Relaxed structures from a DFT study of the reaction O-H* + SiH3(NiPr2) → O-SiH3* + HNiPr2 (first ligand exchange) on hydroxylated bixbyite In2O3(111), with 3.4 bridging OH per nm²

They can include metastable forms and reference structures, such as a clean host or a free molecule. Learned potentials proposed many of the starting structures, and made any amorphous part.

A slab (H14In48O78Si), relaxed in r2SCAN+rVV10 with the first 49 atoms held:
141
Lattice="14.3236 0 0 -7.1618 12.4046 0 0 0 27.5" pbc="T T F"
H 4.276 0.312 6.001
H 11.913 3.546 6
H 5.291 8.563 6
H 0.086 6.326 6.257
H -1.729 9.163 6.256
H 1.632 9.319 6.257
O 4.125 0.157 6.938
O 12.12 3.493 6.937
O 5.232 8.755 6.94
O -0.043 6.332 7.211
O 1.694 9.202 7.21
O -1.659 9.272 7.21
O 3.449 5.996 7.622
O -3.696 6.416 7.621
O 0.241 12.394 7.621
O 8.838 3.029 7.812
O 5.363 3.233 7.812
O 7.277 6.14 7.812
O 10.528 0.13 7.859
O 2.008 3.218 7.858
O 8.942 9.052 7.859
In -1.904 5.331 8.169
In 3.492 8.091 8.17
In -1.595 11.385 8.169
In 3.666 1.933 8.328
In 7.031 1.986 8.265
In 10.812 2.209 8.328
In 9.084 5.096 8.264
In 5.364 5.319 8.264
In 7 8.26 8.328
In -0.003 8.269 8.389
In 1.7 5.216 8.525
In -3.497 8.32 8.525
In 1.79 11.269 8.525
In 0.347 2.245 8.673
In -5.394 10.978 8.673
In 5.04 11.583 8.672
O 1.87 0.644 8.817
O 12.826 1.298 8.816
O 6.782 10.46 8.818
O -0.257 4.351 9.133
O 3.517 10.007 9.134
O -3.268 10.448 9.133
O 5.279 0.783 9.196
O 11.002 4.181 9.196
O 5.198 7.437 9.195
O -1.653 7.294 9.305
O 1.667 7.327 9.305
O -0.021 10.185 9.306
O 7.315 2.249 10.327
O 5.453 4.944 10.326
O 8.721 5.211 10.329
O 10.55 1.842 10.526
O 3.478 2.343 10.523
O 7.449 8.217 10.525
O 1.94 4.881 10.687
O -3.905 8.28 10.69
O 1.96 11.644 10.695
O 0.292 2.021 10.846
O -5.56 11.139 10.848
O 5.257 11.646 10.848
In 2.056 0.872 11.168
In 5.41 1.288 11.201
In 12.538 1.346 11.161
In 10.502 4.05 11.206
In 5.564 7.071 11.205
In 6.885 10.186 11.167
In 0.001 4.139 11.311
In -3.58 10.333 11.313
In 3.57 10.332 11.32
In 7.162 4.135 11.367
In 8.759 1.201 11.462
In 3.819 4.218 11.457
In 1.787 6.925 11.454
In 8.904 6.988 11.463
In -2.057 7.393 11.456
In 0.27 10.487 11.458
O -0.292 6.251 11.774
O 1.889 9.022 11.784
O -1.603 9.532 11.775
O -1.933 3.386 11.943
O 5.192 9.039 11.943
O -3.266 12.385 11.947
O 6.872 0.054 12.118
O 10.844 5.931 12.133
O 3.764 6.417 12.121
O 5.598 3.042 12.372
O 8.889 3.324 12.377
O 6.996 6.034 12.376
O 12.652 0.939 13.302
O 1.647 0.977 13.311
O 7.179 10.483 13.314
O 9.122 0.841 13.472
O 0.267 3.944 13.488
O 3.325 4.066 13.458
O 9.027 7.486 13.463
O -3.879 10.199 13.49
O 3.6 10.655 13.509
O 1.493 6.968 13.805
O -1.858 7.625 13.805
O 0.372 10.225 13.807
In -0.346 6.03 13.955
In 2.102 9.062 13.973
In -1.764 9.69 13.954
In -1.689 3.057 14.104
In 5.368 9.403 14.107
In -3.679 12.341 14.109
In 7.158 12.402 14.214
In 7.304 0.029 14.296
In 3.509 6.041 14.321
In 10.655 6.348 14.328
In 10.848 0.187 14.435
In 5.23 3.163 14.446
In 1.893 2.929 14.463
In 8.962 2.957 14.455
In 7.284 6.286 14.451
In 8.755 9.295 14.467
O 3.814 8.112 14.74
O -2.004 5.055 14.774
O -1.787 11.617 14.773
O 7.049 2.123 14.877
O 8.962 5.05 14.891
O 5.476 5.226 14.888
O 3.675 1.834 15.038
O 10.894 2.268 15.02
O 6.921 8.299 15.044
O 0.025 1.939 15.4
O -5.5 11.406 15.403
O 5.45 11.473 15.405
O 2.183 4.773 15.696
O -4.103 8.127 15.697
O 1.927 11.993 15.773
H 1.809 9.456 16.232
H -0.117 1.948 16.352
H 5.493 11.365 16.361
H -5.423 11.521 16.357
H 2.371 4.736 16.638
H -4.223 7.985 16.64
Si 1.897 10.826 16.884
H 3.149 10.778 17.69
H 0.72 10.897 17.788

A slab (C6H29In48NO78Si), relaxed in r2SCAN+rVV10 with the first 49 atoms held:
163
Lattice="14.3236 0 0 -7.1618 12.4046 0 0 0 27.5" pbc="T T F"
H 4.276 0.312 6.001
H 11.913 3.546 6
H 5.291 8.563 6
H 0.086 6.326 6.257
H -1.729 9.163 6.256
H 1.632 9.319 6.257
O 4.125 0.157 6.938
O 12.12 3.493 6.937
O 5.232 8.755 6.94
O -0.043 6.332 7.211
O 1.694 9.202 7.21
O -1.659 9.272 7.21
O 3.449 5.996 7.621
O -3.697 6.417 7.621
O 0.241 12.394 7.621
O 8.838 3.029 7.812
O 5.363 3.233 7.812
O 7.277 6.14 7.812
O 10.528 0.131 7.859
O 2.008 3.218 7.858
O 8.942 9.053 7.859
In -1.904 5.331 8.169
In 3.492 8.091 8.17
In -1.595 11.385 8.169
In 3.666 1.933 8.328
In 7.031 1.986 8.265
In 10.812 2.209 8.328
In 9.084 5.096 8.264
In 5.364 5.319 8.264
In 7 8.26 8.328
In -0.003 8.269 8.389
In 1.7 5.216 8.525
In -3.497 8.32 8.525
In 1.79 11.269 8.525
In 0.347 2.245 8.673
In -5.394 10.978 8.673
In 5.04 11.583 8.672
O 1.87 0.644 8.817
O 12.826 1.298 8.816
O 6.782 10.46 8.818
O -0.257 4.351 9.133
O 3.517 10.007 9.134
O -3.268 10.448 9.133
O 5.279 0.783 9.196
O 11.002 4.181 9.196
O 5.197 7.437 9.195
O -1.653 7.294 9.305
O 1.667 7.327 9.305
O -0.021 10.185 9.306
O 7.331 2.215 10.342
O 5.455 4.943 10.325
O 8.722 5.182 10.339
O 3.475 2.342 10.526
O 7.448 8.207 10.526
O 10.542 1.831 10.553
O 1.948 4.887 10.682
O -3.911 8.27 10.688
O 1.948 11.65 10.708
O 0.311 2.039 10.835
O -5.556 11.143 10.835
O 5.257 11.65 10.845
In 12.56 1.366 11.119
In 2.051 0.869 11.182
In 5.403 1.291 11.198
In 10.495 4.031 11.208
In 5.568 7.082 11.215
In 6.89 10.184 11.172
In 0.01 4.155 11.302
In -3.589 10.331 11.308
In 3.57 10.321 11.305
In 7.162 4.109 11.366
In 1.788 6.927 11.446
In 3.821 4.222 11.455
In 8.9 6.974 11.461
In -2.065 7.387 11.453
In 0.263 10.484 11.462
In 8.769 1.174 11.553
O -0.287 6.266 11.771
O 1.871 9.018 11.763
O -1.609 9.536 11.766
O -1.919 3.418 11.913
O 5.196 9.051 11.968
O -3.265 12.385 11.958
O 6.868 0.064 12.145
O 10.834 5.917 12.131
O 3.764 6.428 12.123
O 5.588 3.044 12.369
O 8.892 3.257 12.4
O 6.993 6.01 12.373
O 12.742 1.012 13.223
O 1.623 0.96 13.329
O 7.255 10.46 13.279
O 0.288 3.973 13.475
O 3.32 4.083 13.458
O 9.019 7.458 13.466
O -3.89 10.174 13.468
O 3.52 10.672 13.453
O 9.11 0.739 13.658
O 1.494 6.986 13.813
O -1.873 7.618 13.788
O 0.341 10.218 13.819
In 2.092 9.083 13.94
In -1.794 9.679 13.943
In -0.343 6.051 13.95
In -1.649 3.092 14.074
In 5.375 9.507 14.149
In -3.73 12.331 14.117
In 7.169 0.057 14.303
In 11.053 0.204 14.303
In 3.503 6.071 14.319
In 10.651 6.332 14.326
In 7.138 12.357 14.268
In 5.203 3.196 14.44
In 7.277 6.29 14.445
In 8.748 9.279 14.449
In 1.889 2.929 14.462
In 8.969 2.939 14.484
O -1.989 5.071 14.784
O 3.799 8.159 14.753
O -1.869 11.585 14.816
O 7.018 2.165 14.863
O 8.954 5.036 14.899
O 5.457 5.255 14.906
O 3.67 1.841 15.035
O 10.937 2.283 14.961
O 6.91 8.296 15.043
O 5.456 11.452 15.271
O 0.026 1.968 15.399
O -5.465 11.383 15.417
O 2.187 4.787 15.702
O -4.096 8.117 15.696
H 10.039 0.023 16.285
H 2.221 9.977 16.325
H -0.123 1.993 16.35
H -5.405 11.488 16.372
O 0.671 11.884 16.367
H 2.407 4.726 16.636
H -4.262 7.95 16.628
H 4.175 8.963 16.801
H 4.661 11.083 16.766
H -0.135 11.537 16.764
Si 2.213 11.305 17.018
H 12.016 0.979 17.224
H 6.5 9.545 17.441
N 4.122 10.846 17.636
C 4.37 9.367 17.801
H 5.98 7.978 18.02
C 5.82 9.051 18.138
C 11.724 0.799 18.261
H 10.69 1.13 18.375
H 1.767 11.364 18.429
H 2.359 8.886 18.493
H 3.539 7.592 18.638
H 5.82 11.531 18.639
C 3.398 8.669 18.743
C 4.746 11.744 18.664
H 12.34 1.425 18.909
H 6.081 9.324 19.163
H 3.555 8.922 19.791
C 4.25 11.511 20.084
H 3.163 11.559 20.144
H 4.578 10.555 20.486
H 4.655 12.294 20.728

A slab (C6H29In48NO78Si), relaxed in r2SCAN+rVV10 with the first 49 atoms held:
163
Lattice="14.3236 0 0 -7.1618 12.4046 0 0 0 27.5" pbc="T T F"
H 4.276 0.312 6.001
H 11.913 3.546 6
H 5.291 8.563 6
H 0.086 6.326 6.257
H -1.729 9.163 6.256
H 1.632 9.319 6.257
O 4.125 0.157 6.938
O 12.12 3.493 6.937
O 5.232 8.755 6.94
O -0.043 6.332 7.211
O 1.694 9.202 7.21
O -1.659 9.272 7.21
O 3.449 5.996 7.621
O -3.697 6.417 7.621
O 0.241 12.394 7.621
O 8.838 3.029 7.812
O 5.363 3.233 7.812
O 7.277 6.14 7.812
O 10.528 0.131 7.859
O 2.008 3.218 7.858
O 8.942 9.053 7.859
In -1.904 5.331 8.169
In 3.492 8.091 8.17
In -1.595 11.385 8.169
In 3.666 1.933 8.328
In 7.031 1.986 8.265
In 10.812 2.209 8.328
In 9.084 5.096 8.264
In 5.364 5.319 8.264
In 7 8.26 8.328
In -0.003 8.269 8.389
In 1.7 5.216 8.525
In -3.497 8.32 8.525
In 1.79 11.269 8.525
In 0.347 2.245 8.673
In -5.394 10.978 8.673
In 5.04 11.583 8.672
O 1.87 0.644 8.817
O 12.826 1.298 8.816
O 6.782 10.46 8.818
O -0.257 4.351 9.133
O 3.517 10.007 9.134
O -3.268 10.448 9.133
O 5.279 0.783 9.196
O 11.002 4.181 9.196
O 5.197 7.437 9.195
O -1.653 7.294 9.305
O 1.667 7.327 9.305
O -0.021 10.185 9.306
O 7.337 2.245 10.324
O 5.469 4.935 10.316
O 8.733 5.187 10.341
O 3.472 2.355 10.517
O 7.458 8.206 10.522
O 10.548 1.832 10.551
O 1.935 4.896 10.687
O -3.913 8.266 10.684
O 1.964 11.638 10.717
O 0.299 2.03 10.842
O -5.562 11.143 10.843
O 5.248 11.647 10.855
In 12.555 1.351 11.133
In 2.057 0.873 11.157
In 5.389 1.319 11.179
In 10.506 4.036 11.205
In 5.577 7.064 11.201
In 6.884 10.184 11.157
In 0.008 4.156 11.307
In -3.585 10.328 11.302
In 3.557 10.294 11.346
In 7.166 4.119 11.357
In 3.815 4.238 11.443
In 8.762 1.175 11.511
In 1.797 6.954 11.488
In 8.907 6.976 11.463
In -2.059 7.388 11.452
In 0.276 10.464 11.472
O -1.624 9.524 11.748
O -0.294 6.257 11.778
O -1.924 3.387 11.941
O 1.894 9.027 11.883
O 5.211 9.036 11.925
O -3.266 12.39 11.945
O 6.866 0.106 12.062
O 10.847 5.911 12.136
O 3.783 6.396 12.092
O 5.596 3.052 12.367
O 8.898 3.252 12.382
O 7.007 6.014 12.378
O 1.646 0.991 13.3
O 12.704 0.971 13.282
O 7.203 10.471 13.301
O 0.279 3.954 13.485
O 3.328 4.069 13.451
O 9.038 7.457 13.469
O -3.895 10.186 13.466
O 3.63 10.644 13.525
O 9.089 0.744 13.644
O 0.279 10.338 13.696
O 1.518 6.955 13.795
O -1.859 7.623 13.796
In -1.785 9.69 13.937
In -0.324 6.053 13.961
In -1.653 3.087 14.095
In 5.399 9.371 14.095
In -3.723 12.344 14.101
In 7.112 0.052 14.188
In 2.054 9.095 14.209
In -7.126 12.388 14.208
In 10.987 0.164 14.313
In 3.525 6.045 14.307
In -3.651 6.34 14.325
In 8.948 2.952 14.444
In 5.192 3.181 14.432
In 1.893 2.945 14.471
In 7.288 6.28 14.453
In 8.772 9.276 14.461
O 3.911 8.054 14.67
O 7.012 2.126 14.845
O -1.981 5.065 14.789
O -1.883 11.613 14.81
O 8.967 5.026 14.9
O 5.498 5.209 14.911
O 3.662 1.839 15.045
O 10.91 2.289 15.02
O 6.965 8.29 15.061
O 0.027 1.943 15.399
O -5.468 11.41 15.398
O 5.543 11.462 15.357
O 2.202 4.764 15.703
O -4.076 8.118 15.692
H 1.689 9.458 15.903
H 5.479 11.446 16.318
H -5.388 11.539 16.349
H 10.516 1.29 16.372
H -0.098 1.953 16.354
H 0.727 12.151 16.372
O 10.338 0.329 16.587
H 2.379 4.734 16.647
H -4.179 7.994 16.639
H 7.819 2.2 16.875
Si 1.786 12.324 17.421
H 8.438 4.436 17.677
H 9.825 3.357 17.809
H 6.095 3.543 17.93
C 7.898 2.362 17.959
H 5.817 1.808 18.149
H 2.061 11.043 18.091
C 8.822 3.554 18.195
C 6.47 2.639 18.418
N 8.44 1.108 18.514
H 8.905 3.794 19.258
H 6.414 2.797 19.498
C 8.581 1.017 19.975
H 10.688 1.528 19.987
H 3.207 12.192 20.015
H 0.73 11.381 20.211
H 6.605 0.186 20.277
C 10.028 0.757 20.387
H 8.296 1.994 20.374
C 0.473 12.381 20.568
H 10.126 0.745 21.475
H 0.534 12.375 21.659

A slab (C6H29In48NO78Si), relaxed in r2SCAN+rVV10 with the first 49 atoms held:
163
Lattice="14.3236 0 0 -7.1618 12.4046 0 0 0 27.5" pbc="T T F"
H 4.276 0.312 6.001
H 11.913 3.546 6
H 5.291 8.563 6
H 0.086 6.326 6.257
H -1.729 9.163 6.256
H 1.632 9.319 6.257
O 4.125 0.157 6.938
O 12.12 3.493 6.937
O 5.232 8.755 6.94
O -0.043 6.332 7.211
O 1.694 9.202 7.21
O -1.659 9.272 7.21
O 3.449 5.996 7.621
O -3.697 6.417 7.621
O 0.241 12.394 7.621
O 8.838 3.029 7.812
O 5.363 3.233 7.812
O 7.277 6.14 7.812
O 10.528 0.131 7.859
O 2.008 3.218 7.858
O 8.942 9.053 7.859
In -1.904 5.331 8.169
In 3.492 8.091 8.17
In -1.595 11.385 8.169
In 3.666 1.933 8.328
In 7.031 1.986 8.265
In 10.812 2.209 8.328
In 9.084 5.096 8.264
In 5.364 5.319 8.264
In 7 8.26 8.328
In -0.003 8.269 8.389
In 1.7 5.216 8.525
In -3.497 8.32 8.525
In 1.79 11.269 8.525
In 0.347 2.245 8.673
In -5.394 10.978 8.673
In 5.04 11.583 8.672
O 1.87 0.644 8.817
O 12.826 1.298 8.816
O 6.782 10.46 8.818
O -0.257 4.351 9.133
O 3.517 10.007 9.134
O -3.268 10.448 9.133
O 5.279 0.783 9.196
O 11.002 4.181 9.196
O 5.197 7.437 9.195
O -1.653 7.294 9.305
O 1.667 7.327 9.305
O -0.021 10.185 9.306
O 7.326 2.224 10.338
O 5.456 4.943 10.324
O 8.723 5.189 10.336
O 3.476 2.346 10.522
O 7.452 8.211 10.524
O 10.545 1.831 10.553
O 1.944 4.889 10.684
O -3.907 8.271 10.688
O 1.948 11.651 10.705
O 0.306 2.032 10.839
O -5.56 11.142 10.841
O 5.258 11.65 10.844
In 12.557 1.357 11.131
In 2.057 0.872 11.17
In 5.404 1.292 11.198
In 10.498 4.032 11.209
In 5.57 7.072 11.208
In 6.889 10.185 11.169
In 0.01 4.152 11.305
In -3.586 10.33 11.308
In 3.57 10.323 11.303
In 7.161 4.116 11.365
In 8.757 1.18 11.534
In 3.819 4.224 11.455
In 1.79 6.934 11.453
In 8.904 6.976 11.462
In -2.061 7.388 11.455
In 0.265 10.486 11.468
O -0.286 6.262 11.776
O 1.88 9.026 11.779
O -1.609 9.536 11.77
O -1.918 3.4 11.922
O 5.199 9.042 11.947
O -3.266 12.384 11.949
O 6.858 0.061 12.144
O 10.841 5.916 12.132
O 3.765 6.424 12.117
O 5.587 3.047 12.368
O 8.888 3.273 12.39
O 6.999 6.017 12.373
O 1.644 0.978 13.314
O 12.728 0.97 13.258
O 7.209 10.481 13.3
O 3.574 10.677 13.45
O 0.284 3.965 13.483
O 3.319 4.083 13.458
O 9.026 7.47 13.463
O -3.897 10.187 13.471
O 9.083 0.761 13.611
O 1.496 6.996 13.815
O -1.87 7.623 13.789
O 0.349 10.226 13.817
In -1.79 9.682 13.948
In -0.335 6.056 13.958
In 2.104 9.1 13.97
In -1.651 3.098 14.08
In 5.37 9.441 14.116
In -3.713 12.34 14.109
In -7.147 12.384 14.245
In 7.181 0.051 14.319
In 10.988 0.22 14.304
In 3.505 6.067 14.318
In 10.656 6.341 14.327
In 5.207 3.195 14.441
In 7.282 6.288 14.447
In 1.894 2.936 14.47
In 8.954 2.954 14.473
In 8.751 9.285 14.457
O 3.812 8.138 14.732
O -1.983 5.081 14.788
O -1.862 11.588 14.811
O 7.017 2.166 14.867
O 10.925 2.311 14.928
O 8.959 5.046 14.896
O 5.464 5.252 14.893
O 3.673 1.842 15.035
O 6.919 8.296 15.036
O 5.468 11.418 15.32
O 0.029 1.94 15.399
O -5.48 11.4 15.411
O 2.181 4.787 15.696
O -4.095 8.13 15.692
H 10.031 0.002 16.03
H 2.485 10.006 16.073
H 5.078 11.295 16.257
H -0.114 1.923 16.352
H -5.429 11.508 16.367
O 0.791 11.9 16.361
H 2.359 4.754 16.64
H -4.233 7.983 16.632
Si 2.362 11.242 16.929
H 0.037 11.569 16.863
H 11.534 0.868 17.16
H 5.9 9.309 17.192
N 4.07 11.302 17.637
H 6.608 12.32 17.659
C 11.658 0.252 18.061
H 3.62 9.363 18.128
H 1.684 10.787 18.195
C 5.719 9.507 18.25
C 13.136 0.353 18.435
C 4.335 10.116 18.488
H 13.403 1.407 18.558
H 6.518 10.147 18.627
H 5.791 8.55 18.774
H 9.727 0.868 18.866
C 10.787 0.93 19.126
H 11.044 1.99 19.184
H 6.202 12.258 19.378
C 4.064 10.281 19.984
H 10.914 0.496 20.117
H 3.066 10.675 20.169
H 4.14 9.307 20.472
H 4.793 10.939 20.46

A slab (C6H29In48NO78Si), relaxed in r2SCAN+rVV10 with the first 49 atoms held:
163
Lattice="14.3236 0 0 -7.1618 12.4046 0 0 0 27.5" pbc="T T F"
H 4.276 0.312 6.001
H 11.913 3.546 6
H 5.291 8.563 6
H 0.086 6.326 6.257
H -1.729 9.163 6.256
H 1.632 9.319 6.257
O 4.125 0.157 6.938
O 12.12 3.493 6.937
O 5.232 8.755 6.94
O -0.043 6.332 7.211
O 1.694 9.202 7.21
O -1.659 9.272 7.21
O 3.449 5.996 7.622
O -3.696 6.416 7.621
O 0.241 12.394 7.621
O 8.838 3.029 7.812
O 5.363 3.233 7.812
O 7.277 6.14 7.812
O 10.528 0.13 7.859
O 2.008 3.218 7.858
O 8.942 9.052 7.859
In -1.904 5.331 8.169
In 3.492 8.091 8.17
In -1.595 11.385 8.169
In 3.666 1.933 8.328
In 7.031 1.986 8.265
In 10.812 2.209 8.328
In 9.084 5.096 8.264
In 5.364 5.319 8.264
In 7 8.26 8.328
In -0.003 8.269 8.389
In 1.7 5.216 8.525
In -3.497 8.32 8.525
In 1.79 11.269 8.525
In 0.347 2.245 8.673
In -5.394 10.978 8.673
In 5.04 11.583 8.672
O 1.87 0.644 8.817
O 12.826 1.298 8.816
O 6.782 10.46 8.818
O -0.257 4.351 9.133
O 3.517 10.007 9.134
O -3.268 10.448 9.133
O 5.279 0.783 9.196
O 11.002 4.181 9.196
O 5.198 7.437 9.195
O -1.653 7.294 9.305
O 1.667 7.327 9.305
O -0.021 10.185 9.306
O 7.314 2.245 10.328
O 5.449 4.945 10.328
O 8.719 5.213 10.328
O 10.552 1.844 10.523
O 3.479 2.341 10.524
O 7.447 8.216 10.526
O 1.94 4.88 10.689
O -3.907 8.279 10.69
O 1.959 11.644 10.69
O 0.289 2.022 10.846
O -5.559 11.139 10.846
O 5.261 11.646 10.848
In 2.055 0.873 11.169
In 5.415 1.28 11.206
In 12.535 1.346 11.168
In 10.503 4.051 11.206
In 5.561 7.073 11.206
In 6.887 10.184 11.168
In -0.001 4.137 11.314
In -3.58 10.332 11.313
In 3.573 10.337 11.314
In 7.16 4.134 11.365
In 8.762 1.199 11.46
In 3.818 4.215 11.458
In 1.784 6.923 11.452
In 8.901 6.988 11.464
In -2.059 7.393 11.455
In 0.268 10.488 11.456
O -0.294 6.25 11.775
O 1.889 9.022 11.772
O -1.601 9.529 11.774
O -3.266 12.383 11.948
O -1.934 3.387 11.95
O 5.191 9.041 11.951
O 6.877 0.047 12.133
O 10.841 5.933 12.134
O 3.761 6.423 12.127
O 5.6 3.04 12.374
O 8.888 3.331 12.376
O 6.991 6.032 12.376
O 12.645 0.941 13.308
O 1.644 0.985 13.307
O 7.192 10.476 13.307
O 9.142 0.847 13.459
O 0.266 3.946 13.493
O 3.326 4.068 13.459
O 9.017 7.484 13.468
O -3.876 10.19 13.486
O 3.592 10.659 13.495
O 1.489 6.973 13.81
O -1.864 7.623 13.81
O 0.375 10.205 13.814
In 2.109 9.075 13.946
In -0.352 6.03 13.954
In -1.765 9.689 13.954
In -1.692 3.05 14.114
In 5.363 9.427 14.113
In -3.677 12.341 14.11
In 7.155 12.398 14.215
In 7.331 0.009 14.324
In 3.502 6.045 14.319
In 10.65 6.346 14.329
In 8.969 2.949 14.448
In 5.236 3.161 14.447
In 7.282 6.285 14.448
In 10.846 0.173 14.462
In 1.893 2.926 14.461
In 8.751 9.299 14.465
O -2.009 5.053 14.778
O 3.792 8.13 14.767
O -1.783 11.615 14.771
O 7.056 2.123 14.892
O 8.959 5.047 14.895
O 5.469 5.231 14.899
O 3.678 1.837 15.041
O 10.896 2.264 15.053
O 6.905 8.296 15.05
O 0.023 1.936 15.401
O -5.471 11.427 15.372
O 5.471 11.439 15.39
O 2.184 4.776 15.705
O -4.118 8.127 15.703
O 1.912 11.954 15.716
H -5.431 11.56 16.326
H -0.129 1.919 16.352
H 5.537 11.281 16.36
H 2.415 4.706 16.636
H -4.257 7.982 16.643
H 1.838 12.204 16.641
H 3.4 10.333 16.776
H 3.059 8.672 17.236
H 5.407 8.856 17.324
H 7.745 9.508 17.343
H 11.825 0.726 17.396
C 3.444 9.623 17.603
C 4.867 9.409 18.103
H -6.313 11.791 18.148
H 13.335 0.981 18.291
N 5.623 10.693 18.252
C 12.278 0.713 18.388
H 2.776 9.973 18.394
Si 7.342 10.479 18.387
H 11.797 1.49 18.985
H 3.916 11.513 19.109
C 4.979 11.758 19.068
H 4.374 7.596 19.164
C 4.852 8.556 19.371
H 5.858 8.355 19.744
H 7.846 9.993 19.701
H 4.282 9.045 20.165
C 5.501 11.831 20.504
H 6.541 12.173 20.526
H 5.454 10.863 21.002
H 12.075 0.142 21.083

A slab (H14In48O78Si), relaxed in r2SCAN+rVV10 with the first 49 atoms held:
141
Lattice="14.3236 0 0 -7.1618 12.4046 0 0 0 27.5" pbc="T T F"
H 4.276 0.312 6.001
H 11.913 3.546 6
H 5.291 8.563 6
H 0.086 6.326 6.257
H -1.729 9.163 6.256
H 1.632 9.319 6.257
O 4.125 0.157 6.938
O 12.12 3.493 6.937
O 5.232 8.755 6.94
O -0.043 6.332 7.211
O 1.694 9.202 7.21
O -1.659 9.272 7.21
O 3.449 5.996 7.621
O -3.697 6.417 7.621
O 0.241 12.394 7.621
O 8.838 3.029 7.812
O 5.363 3.233 7.812
O 7.277 6.14 7.812
O 10.528 0.131 7.859
O 2.008 3.218 7.858
O 8.942 9.053 7.859
In -1.904 5.331 8.169
In 3.492 8.091 8.17
In -1.595 11.385 8.169
In 3.666 1.933 8.328
In 7.031 1.986 8.265
In 10.812 2.209 8.328
In 9.084 5.096 8.264
In 5.364 5.319 8.264
In 7 8.26 8.328
In -0.003 8.269 8.389
In 1.7 5.216 8.525
In -3.497 8.32 8.525
In 1.79 11.269 8.525
In 0.347 2.245 8.673
In -5.394 10.978 8.673
In 5.04 11.583 8.672
O 1.87 0.644 8.817
O 12.826 1.298 8.816
O 6.782 10.46 8.818
O -0.257 4.351 9.133
O 3.517 10.007 9.134
O -3.268 10.448 9.133
O 5.279 0.783 9.196
O 11.002 4.181 9.196
O 5.197 7.437 9.195
O -1.653 7.294 9.305
O 1.667 7.327 9.305
O -0.021 10.185 9.306
O 7.331 2.215 10.344
O 5.453 4.942 10.327
O 8.722 5.178 10.341
O 10.542 1.831 10.549
O 3.474 2.343 10.529
O 7.448 8.208 10.526
O 1.947 4.887 10.681
O -3.907 8.272 10.691
O 1.948 11.652 10.709
O 0.313 2.04 10.831
O -5.553 11.143 10.835
O 5.257 11.649 10.844
In 12.562 1.368 11.114
In 2.049 0.869 11.184
In 5.393 1.303 11.192
In 10.494 4.031 11.209
In 5.566 7.089 11.221
In 6.889 10.181 11.187
In 0.007 4.153 11.301
In -3.588 10.333 11.309
In 3.577 10.317 11.308
In 7.161 4.11 11.369
In 1.783 6.924 11.448
In 0.262 10.482 11.445
In 8.778 1.175 11.549
In 3.818 4.228 11.461
In 8.898 6.975 11.464
In -2.066 7.382 11.453
O -0.291 6.262 11.767
O 1.85 9.023 11.759
O -1.601 9.539 11.777
O -1.923 3.421 11.909
O 5.195 9.053 11.987
O -3.259 12.387 11.97
O 6.864 0.062 12.122
O 10.83 5.916 12.129
O 3.76 6.433 12.125
O 5.59 3.042 12.376
O 8.893 3.237 12.404
O 6.996 6.01 12.372
O 12.738 1.023 13.207
O 1.615 0.962 13.325
O 7.272 10.454 13.28
O 3.497 10.672 13.442
O 0.286 3.971 13.468
O 3.316 4.087 13.463
O 9.024 7.459 13.469
O -3.878 10.176 13.471
O 9.109 0.715 13.691
O 1.487 6.99 13.797
O -1.867 7.608 13.782
In 2.091 9.081 13.926
In -1.803 9.663 13.948
O 0.337 10.246 13.878
In -0.34 6.038 13.951
In -1.651 3.08 14.074
In -3.758 12.328 14.122
In 7.154 0.084 14.241
In 5.362 9.518 14.21
In 11.074 0.189 14.31
In 3.502 6.082 14.33
In 10.651 6.33 14.326
In 7.128 12.353 14.263
In 5.192 3.2 14.443
In 7.274 6.294 14.448
In 1.882 2.932 14.466
In 8.973 2.938 14.493
In 8.744 9.279 14.455
O -1.994 5.061 14.775
O 3.776 8.168 14.769
O 7.014 2.149 14.857
O 8.951 5.03 14.89
O 5.458 5.253 14.893
O -1.882 11.581 14.852
O 3.668 1.834 15.026
O 10.929 2.26 14.964
O 6.913 8.291 15.039
O 5.453 11.463 15.233
O 0.02 1.974 15.388
O -5.457 11.386 15.412
O 2.175 4.796 15.685
O -4.072 8.128 15.681
H 2.256 10.547 16.218
H -0.905 11.584 16.225
H -0.147 1.976 16.337
H -5.425 11.487 16.37
O 0.038 11.755 16.524
H 2.308 4.786 16.637
H -4.209 7.982 16.622
H 0.315 9.177 16.696
Si 0.977 10.478 16.983
H 1.285 10.57 18.426
